Compound  Space group  System  Functional  Remark  Result
CdBe2HgTe4  I-42m  -  hybrid DFT (HSE06)  -  ΔH_f -0.4 eV per atom
scandium nickel silicide Sc2Ni3Si  P6_3/mmc, #194  -  PET-OMat-S (machine-learned potential)  -  bulk modulus B 140 GPa
vanadium nitride V3N2  R-3c, #167  -  DFT (r2SCAN)  -  ΔH_f -1.2 eV per atom
MAX-phase GaNb2C  -  Au_Nb center, 1 in every 16 substituted  DFT (r2SCAN)  -  substitution energy 3.3 eV
ordered Mg0.25Cd0.25Zn0.5Se  Pmm2, #25  Se_i⁰ center, 32-atom cell, chemical potentials of the pure elements  DFT-PBEsol  -  E_form 1.3 eV
ordered Zr0.5Ti0.5GeO4  I-4, #82  -  DFT (r2SCAN)  -  bulk modulus B 222 GPa
Ta2VTiHfC5  Pm, #6  -  DFT-PBEsol  -  computed bandgap 0.0 eV
Ir4SbAs3Te4  P1, #1  -  DFT-PBEsol  doubtful: two programs disagree under PBEsol  ΔH_f -0.4 eV per atom